Calculated properties

Crystal, Symmetry, Case, Functional, Remark, Result
Ru, P63/mmc, "complex of an interstitial O atom and a substitutional P_Ru defect, 96-site supercell", DFT-r2SCAN, not checked against measurements, "binding energy (most stable structure identified, positive for attraction and negative for repulsion) 1.391 eV"
amorphous In-Ga-Zn oxide (In:Ga:Zn = 1:4:1), -, "O atom (bonded to 1 Ga and 2 Zn at 1.79 to 1.95 Å), defect-free, quenched sample 7", DFT-r2SCAN, such values missed their lab check; a learned potential made the glass, ¹⁷O QCC (C_Q) 3.55 MHz; EFG asymmetry parameter η 0.74
HF2⁻-induced splitting of Y(OH)2(H2O)-OY(OH)2(H2O) (Y2O3 model cluster) at its Y–O bond under aqueous conditions, -, "3 further explicit waters, etchant at 1 mol/L, a path on which the metal first binds the new group", LC-ωPBE-D3(BJ)/SMD//B3LYP-D4, "this method missed its lab check; the metal has fewer neighbors than in many solids, so may react far more easily than its film; the metal may hold too few waters; ωB97M-V's barriers on metals are below measured ones; forms with a further bridge, which can be much lower, were left out", Gibbs free energy of activation ΔG‡ at 25 °C for the greatest climb from the reactants or any previously reached minimum 35.5 kJ/mol; log10 of the pseudo-first-order Eyring rate constant per bond in s⁻¹ at 25 °C and 1 mol/L etchant 6.6
gaseous CuC10H21N2 in the saturated vapor over solid Cu2(C10H21N2)2 (C10H21N2 has SMILES CCC(C)N=C(C)[N-]C(C)CC), -, "molecular crystal, space group C2/c, 2 formula units per primitive cell, an ordered model of a disordered crystal", r2SCAN+rVV10//rev-vdW-DF2, "the same calculation in rev-vdW-DF2 missed its lab check on differences between like compounds; melting and decomposition are ignored; the crystal's structure is less sure, from a coarse mesh; a very soft mode may overstate the entropy and pressure", molar fraction at a saturation vapour pressure of 1 Torr 5.9e-19